Computed values

tetragonal YPO4 (space group No. 121)
functional: r²SCAN
mass density: 4.30 g cm⁻³
decomposition energy (negative if stable): 81 meV/atom
cohesive energy of the solid: 6.36 eV per atom
measured: YPO4 (xenotime, I41/amd): density 4.25 g/cm³

cubic Th3Ni3Sb4 (space group No. 220), element: Sb
functional: r²SCAN+rVV10, harmonic
single-axis r.m.s. atomic displacement √⟨u²⟩ of Sb at T = 298 K (r2SCAN with van der Waals correction): 0.069 angstrom

Nb3GaC2 (space group R3m)
functional: GGA-PBEsol
phonon-limited resistivity along the most conductive direction at room temperature: 40.35 μΩ cm
ratio of the largest to the smallest principal resistivity: 2.22
Ziman resistivity ρ_e-ph at T = 77 K: 4.37 μΩ cm
phonon-limited (1/ρ)(dρ/dT) at room temperature: 0.46 % per K
Drude relaxation time at room temperature: 14.2 fs
unscreened plasma energy ħω_p calculated with the PBEsol functional: 2.64 eV

trigonal Rb2PdC2 (space group No. 162)
functional: r²SCAN
magnetic moment: 0.00 μB/atom

tetragonal YBiSe (space group No. 129), wavelength: 633, thickness: 10
functional: r²SCAN+rVV10, from the optical spectrum
plasma frequency of the conduction electrons: 4.90 eV

Li2PbBi (space group Fm-3m)
functional: r²SCAN
mass density: 7.76 g cm⁻³
decomposition energy (negative if stable): 56 meV/atom
cohesive energy of the solid: 2.43 eV per atom
DOS(E_F): 0.37 per eV per atom

Zr3NbGa2 (space group P-3m1)
functional: anisotropic Eliashberg theory in PBEsol
critical temperature within the anisotropic Migdal–Eliashberg formalism: 4.9 K

CsInS2 (space group I-42d)
functional: r²SCAN
mass density: 3.98 g cm⁻³
cohesive energy of the solid: 3.39 eV per atom

YGe2 (space group Cmcm)
functional: PBEsol with the coupling to phonons
linear specific heat coefficient: 4.59 mJ/(mol K²)

monoclinic Lu2OBrCl5 (space group No. 8)
functional: rev-vdW-DF2
formation enthalpy: -2.10 eV per atom

tetragonal Ta3Be2 (space group No. 127), wavelength: 633, thickness: 10
functional: PBE, for the best-conducting or the mean polarisation
energy of the first plasmon for the polarisation of highest conductivity or averaged over polarisations: 20.24 eV

tetragonal LiBaInAs2 (space group No. 119)
functional: a fit to the RPA's screening (on r²SCAN's bands)
inverse range of the dielectric screening: 1.18 Å⁻¹

rhombohedral Cs2BiSe6 (space group No. 148)
functional: r²SCAN+rVV10
mass density: 5.38 g cm⁻³
cohesive energy of the solid: 2.91 eV per atom
DOS(E_F): 0.288 per eV per atom

monoclinic Li3LuF6 (space group No. 5)
functional: r²SCAN
high-frequency dielectric constant: 2.04

PtBi2 (space group Fm-3m)
functional: r²SCAN+rVV10, from the optical spectrum
plasma frequency of the conduction electrons: 5.90 eV

monoclinic CsRbCu2Se2 (space group No. 11)
functional: HSE
calculated band gap E_g: 2.52 eV

SrNiSb (space group P-6m2), wavelength: 633, thickness: 10
functional: r²SCAN, from the optical spectrum
plasma frequency of the conduction electrons: 4.12 eV

tetragonal BaZrN2 (space group No. 129)
functional: r²SCAN
static dielectric constant κ: 30.0

orthorhombic LiMg3SiAs (space group No. 25)
functional: HSE
calculated smallest direct gap: 0.89 eV
mass density: 2.46 g cm⁻³
decomposition energy (negative if stable): 41 meV/atom

hexagonal Ca2MgNi3N3 (space group No. 189)
functional: r²SCAN, quasi-harmonic to first order
r²SCAN orientation-averaged coefficient of linear thermal expansion at room temperature: 6.0 ppm/K
average linear thermal expansion coefficient from 300 to 1000 K calculated with r2SCAN: 7.3 ppm/K
thermodynamic Gruneisen parameter γ_th at room temperature from the r2SCAN meta-GGA: 0.70
α_V B_T (300 K, r²SCAN): 1.43 MPa/K

trigonal ScCdAsSe (space group No. 156)
functional: HSE06+D3
calculated band gap E_g: 1.19 eV

monoclinic TlTaOI4 (space group No. 5)
functional: r²SCAN+rVV10
remark: without LO-TO splitting
ω_max(Γ): 468 cm⁻¹

tetragonal Rb10Cu7Hg5Te20 (space group No. 115), wavelength: 555, thickness: 200
functional: r²SCAN
minimum plasma energy over polarizations: 0.01 eV
plasma frequency anisotropy ω_p,mid/ω_p,max along the principal axes: 1
width of the transparency window above the lowest plasmon: 0.13 eV
reflectance at 555 nm: 22 %
LSPR quality factor −ε′/ε″ (λ = 555 nm): 0.00
L*: 52

rhombohedral TmCuNiMnO6 (space group No. 146)
functional: r²SCAN
remark: 4f moments left out
maximum local moment m_max: 2.47 μ_B
spontaneous magnetization: 0.34 T
lowest energy among non-FM spin configurations, referenced to FM: 13 meV per magnetic atom

rhombohedral Rb3NaF4 (space group No. 166)
functional: r²SCAN
average volume per atom: 19.5 Å³ per atom

rhombohedral NaLi4 (space group No. 166)
functional: r²SCAN
magnetic moment: 0.00 μB/atom

ullmannite-type BiIrTe
functional: r²SCAN
static dielectric constant κ: 30.9

tetragonal Be2GeSe4 (space group No. 82)
functional: r²SCAN
mode-averaged longitudinal polar-optical phonon energy: 44 meV

orthorhombic VMoB3 (space group No. 63)
functional: r²SCAN
solar absorptance of a flat surface: 36 %
LSPR quality factor −ε′/ε″ (λ = 450 nm): 0.00
reflectance at 450 nm: 46 %
reflectance difference between polarizations at 450 nm: 11 points

CsSrAs (space group P4/nmm), element: Sr
functional: r²SCAN, harmonic
lowest Γ-point optical phonon frequency (r2SCAN, negative if imaginary): 31 cm⁻¹
highest zone-centre mode frequency from r²SCAN, neglecting LO–TO splitting: 154 cm⁻¹
min. cell-doubling phonon freq. (r2SCAN, imaginary as negative): 12 cm⁻¹
wavenumber of the largest imaginary mode at the r²SCAN level (written as negative, 0 if absent): 0 cm⁻¹
phonon cutoff frequency from r2SCAN: 178 cm⁻¹
r²SCAN mean phonon frequency: 88 cm⁻¹

CaBe2Cl6 (space group C2/c)
functional: r²SCAN, of the electrons alone, at long wavelengths
refractive index anisotropy (Δn): 0.005
refraction index: 1.668

Li4TiSiO6 (space group Cm)
functional: r²SCAN
mass density: 2.66 g cm⁻³
decomposition energy (negative if stable): 38 meV/atom
cohesive energy of the solid: 5.49 eV per atom